Computed values

We ran DFT-PBEsol on Pd2NbHf3 (No. 99) (remark: without LO-TO splitting) and found that its highest-frequency Γ mode without LO–TO splitting is 210 cm⁻¹.
When Al2PdCuTa2 (No. 12) is calculated with SevenNet-l3i5 (machine-learned potential) (remark: without LO-TO splitting), the highest-frequency Γ mode without LO–TO splitting is 493 cm⁻¹.
We ran rVV10 on Ga2Se2Te (No. 166) (using the Sb2Se2Te cell parameters) (remark: without LO-TO splitting) and found that its highest-frequency Γ mode without LO–TO splitting is 168 cm⁻¹.
We ran PET-OMat-S (machine-learned potential) on Mg4TeSe3 (No. 221) (+2% biaxial strain parallel to (111), zero out-of-plane strain) (remark: without LO-TO splitting) and found that its highest-frequency Γ mode without LO–TO splitting is 240 cm⁻¹.
When TiTaSi (No. 189) is calculated with PET-OMat-S (machine-learned potential) (remark: without LO-TO splitting), the highest-frequency Γ mode without LO–TO splitting is 473 cm⁻¹.
When Sr2Ag2NiO2Se2 (I4/mmm) is calculated with DFT (r2SCAN) (remark: doubtful; without LO-TO splitting), the highest-frequency Γ mode without LO–TO splitting is 440 cm⁻¹.
We ran DFT-PBEsol on CaLaZn2As2 (P-3m1) (remark: without LO-TO splitting) and found that its highest-frequency Γ mode without LO–TO splitting is 228 cm⁻¹.
We ran CHGNet 0.3.0 (machine-learned potential) on CrP (No. 109) (remark: without LO-TO splitting) and found that its highest-frequency Γ mode without LO–TO splitting is 338 cm⁻¹.